First-principles data

formula & symmetry & system & method & remark & electron effective mass [mₑ] \\
\hline
Ga$_{2}$AlAs$_{3}$ & P3m1 & (0001)-plane biaxial strain: +1.2% & PBEsol & - & 0.05 \\
Ag$_{3}$SnP$_{7}$ & P2$_{1}$/m & - & r2SCAN & doubtful & 0.36 \\
ordered CuGa$_{0.5}$Al$_{0.5}$O$_{2}$ & C2/m & - & PBEsol+U & - & 0.46 \\
MgAl$_{2}$H$_{8}$ & - & 2D slab, +1% equibiaxial in-plane strain & LAK & doubtful & 0.40 \\